Task: estimate the r2SCAN+rVV10 result for orthorhombic Ra2BaTiS5 (space group Fmmm).
Answer: mean atomic volume 28.6 Å³/atom

Q: What does r2SCAN+rVV10 give for tetragonal Ni2Te (space group P4/nmm)?
A: The magnetic moment is 0.00 Bohr magnetons per atom.

Task: estimate the PBE0 result for rhombohedral CsTl2InF6 (space group R3).
Answer: formation energy -2.41 eV/atom

Task: estimate the r2SCAN+rVV10 result for tetragonal NaTe (space group P42/mnm).
Answer: magnetic moment 0.00 Bohr magnetons per atom